DFT results

an isolated pair of neutral Cu and Hg atoms (lowest electronic state found, spin-unrestricted) was studied in scalar-relativistic r2SCAN, where its net number of unpaired spins (2.4 Å apart) equals 1. Within scalar-relativistic MP2, the iron–tin neutral-atom pair in isolation (lowest-lying state found, unrestricted orbitals) (remark: unlike r2SCAN's) is found to have a net number of unpaired spins (1 Å apart) of 2, a net number of unpaired spins (1.4 Å apart) of 0.00, a net number of unpaired spins (1.6 Å apart) of 6 and a net number of unpaired spins (2 Å apart) of 6. Within scalar-relativistic r2SCAN, an isolated pair of neutral Sc and Sr atoms (lowest electronic state found, spin-unrestricted) is found to have a net number of unpaired spins (2.2 Å apart) of 3 and a net number of unpaired spins (2.4 Å apart) of 3. Within scalar-relativistic r2SCAN, an isolated pair of neutral Li and I atoms (lowest electronic state found, spin-unrestricted) is found to have a net number of unpaired spins (0.4 Å apart) of 0.00, a net number of unpaired spins (0.45 Å apart) of 0.00, a net number of unpaired spins (0.5 Å apart) of 0.00, a net number of unpaired spins (0.6 Å apart) of 0.00, a net number of unpaired spins (0.7 Å apart) of 0.00 and a net number of unpaired spins (0.8 Å apart) of 0.00. the germanium–zirconium neutral-atom pair in isolation (lowest-lying state found, unrestricted orbitals) was studied in scalar-relativistic CCSD(T) (remark: unlike r2SCAN's), where its net number of unpaired spins (1.5 Å apart) equals 0.00 and its net number of unpaired spins (1.6 Å apart) equals 0.00. Within scalar-relativistic r2SCAN, the bromine–iodine neutral-atom pair in isolation (lowest-lying state found, unrestricted orbitals) is found to have a net number of unpaired spins (2.2 Å apart) of 0.00 and a net number of unpaired spins (2.4 Å apart) of 0.00. the scandium–palladium neutral-atom pair in isolation (lowest-lying state found, unrestricted orbitals) was studied in scalar-relativistic r2SCAN, where its net number of unpaired spins (0.25 Å apart) equals 1, its net number of unpaired spins (0.3 Å apart) equals 1, its net number of unpaired spins (0.35 Å apart) equals 1, its net number of unpaired spins (0.4 Å apart) equals 1, its net number of unpaired spins (0.45 Å apart) equals 1 and its net number of unpaired spins (0.5 Å apart) equals 3. Within scalar-relativistic r2SCAN, the beryllium–potassium neutral-atom pair in isolation (lowest-lying state found, unrestricted orbitals) is found to have a net number of unpaired spins (0.7 Å apart) of 3, a net number of unpaired spins (0.8 Å apart) of 1, a net number of unpaired spins (0.9 Å apart) of 1, a net number of unpaired spins (1 Å apart) of 1, a net number of unpaired spins (1.1 Å apart) of 3 and a net number of unpaired spins (1.2 Å apart) of 3. Within scalar-relativistic MP2, the cobalt–bismuth neutral-atom pair in isolation (lowest-lying state found, unrestricted orbitals) (remark: unlike r2SCAN's) is found to have a net number of unpaired spins (1 Å apart) of 0.00, a net number of unpaired spins (1.4 Å apart) of 0.00 and a net number of unpaired spins (1.5 Å apart) of 0.00. the neon–osmium neutral-atom pair in isolation (lowest-lying state found, unrestricted orbitals) was studied in scalar-relativistic LDA (remark: unlike r2SCAN's), where its net number of unpaired spins (1.8 Å apart) equals 2. the tin–lutetium neutral-atom pair in isolation (lowest-lying state found, unrestricted orbitals) was studied in scalar-relativistic ωB97M-V (remark: unlike r2SCAN's), where its net number of unpaired spins (0.4 Å apart) equals 1. an isolated pair of neutral Pd atoms (lowest electronic state found, spin-unrestricted) was studied in scalar-relativistic LDA (remark: unlike r2SCAN's), where its net number of unpaired spins (0.8 Å apart) equals 2 and its net number of unpaired spins (1.4 Å apart) equals 0.00. the aluminum–zinc neutral-atom pair in isolation (lowest-lying state found, unrestricted orbitals) was studied in scalar-relativistic LDA (remark: unlike r2SCAN's), where its net number of unpaired spins (1.5 Å apart) equals 1. the magnesium–rhodium neutral-atom pair in isolation (lowest-lying state found, unrestricted orbitals) was studied in scalar-relativistic r2SCAN (remark: spin-contaminated, so the true ground state's may differ), where its net number of unpaired spins (0.6 Å apart) equals 1 and its net number of unpaired spins (2.2 Å apart) equals 1. the cadmium–iridium neutral-atom pair in isolation (lowest-lying state found, unrestricted orbitals) was studied in scalar-relativistic r2SCAN, where its net number of unpaired spins (2 Å apart) equals 1, its net number of unpaired spins (2.2 Å apart) equals 3 and its net number of unpaired spins (2.4 Å apart) equals 3. the potassium–lutetium neutral-atom pair in isolation (lowest-lying state found, unrestricted orbitals) was studied in scalar-relativistic LDA (remark: unlike r2SCAN's), where its net number of unpaired spins (0.4 Å apart) equals 0.00, its net number of unpaired spins (1.1 Å apart) equals 2, its net number of unpaired spins (1.2 Å apart) equals 2, its net number of unpaired spins (1.3 Å apart) equals 2 and its net number of unpaired spins (1.4 Å apart) equals 2. Within scalar-relativistic MP2, the fluorine–tantalum neutral-atom pair in isolation (lowest-lying state found, unrestricted orbitals) (remark: unlike r2SCAN's) is found to have a net number of unpaired spins (1.5 Å apart) of 2. Within scalar-relativistic MP2, an isolated pair of neutral Ne and La atoms (lowest electronic state found, spin-unrestricted) (remark: unlike r2SCAN's) is found to have a net number of unpaired spins (0.5 Å apart) of 5, a net number of unpaired spins (2.8 Å apart) of 1 and a net number of unpaired spins (3 Å apart) of 1. an isolated pair of neutral He and Pb atoms (lowest electronic state found, spin-unrestricted) was studied in scalar-relativistic r2SCAN, where its net number of unpaired spins (2.4 Å apart) equals 2 and its net number of unpaired spins (2.6 Å apart) equals 2. Within scalar-relativistic ωB97M-V, the scandium–arsenic neutral-atom pair in isolation (lowest-lying state found, unrestricted orbitals) (remark: unlike r2SCAN's) is found to have a net number of unpaired spins (1.3 Å apart) of 0.00. the manganese–arsenic neutral-atom pair in isolation (lowest-lying state found, unrestricted orbitals) was studied in scalar-relativistic r2SCAN (remark: spin-contaminated, so the true ground state's may differ), where its net number of unpaired spins (1.1 Å apart) equals 0.00, its net number of unpaired spins (1.8 Å apart) equals 4, its net number of unpaired spins (2 Å apart) equals 4 and its net number of unpaired spins (2.2 Å apart) equals 4. Within scalar-relativistic CCSD(T), the phosphorus–ruthenium neutral-atom pair in isolation (lowest-lying state found, unrestricted orbitals) (remark: unlike r2SCAN's) is found to have a net number of unpaired spins (0.7 Å apart) of 1 and a net number of unpaired spins (2 Å apart) of 1. an isolated pair of neutral Sc and Br atoms (lowest electronic state found, spin-unrestricted) was studied in scalar-relativistic LDA (remark: unlike r2SCAN's), where its net number of unpaired spins (1 Å apart) equals 2, its net number of unpaired spins (1.1 Å apart) equals 2, its net number of unpaired spins (1.2 Å apart) equals 2, its net number of unpaired spins (1.3 Å apart) equals 0.00, its net number of unpaired spins (2 Å apart) equals 0.00 and its net number of unpaired spins (2.2 Å apart) equals 0.00. the fluorine–mercury neutral-atom pair in isolation (lowest-lying state found, unrestricted orbitals) was studied in scalar-relativistic r2SCAN, where its net number of unpaired spins (2 Å apart) equals 1.